Calculated properties

Crystal, System, Functional, Remark, Length of the hop over the barrier [Å], Largest net move of an atom of the glass in the hop over the barrier [Å], Barrier of that single hop from its shallower side (at coarser settings) [eV], Barrier of that single hop from its deeper side (at coarser settings) [eV]
amorphous GeSe2, "one H2O molecule, at one cell's bottleneck, centred 2.38 Å from the nearest atom of the undisturbed glass, closest contact H to Se 2.55 Å", r2SCAN+rVV10, a learned potential made the glass, 3.5, 1.1, 0.05, 0.49
a-Zr₂Al₂O₇, "one H2 molecule, at one cell's bottleneck, in a ring of 2 Al, 3 Zr and 5 O atoms, centred 1.23 Å from the nearest atom of the undisturbed glass, closest contact H to O 1.71 Å", r2SCAN+rVV10, "a learned potential made the glass; bonds of the glass change; for the intact gas, which may also react with the glass; one of the path's saddles is unconfirmed, so the barrier may be too low; a lower path may be missing", 3.9, 0.3, 0.65, 1.05
a-ZrSiO₄, "one N2 molecule, at one cell's bottleneck, in a ring of 2 Zr, 3 Si and 5 O atoms, centred 1.85 Å from the nearest atom of the undisturbed glass, closest contact N to O 2.26 Å", r2SCAN+rVV10, a learned potential made the glass, 4.2, 1.1, 0.74, 2.17
a-TiSi₂O₆, "one N2 molecule, at one cell's bottleneck, in a ring of 1 Ti, 7 Si and 8 O atoms, centred 1.7 Å from the nearest atom of the undisturbed glass, closest contact N to O 2.64 Å", r2SCAN+rVV10, a learned potential made the glass, 6.3, 0.7, 1.08, 1.27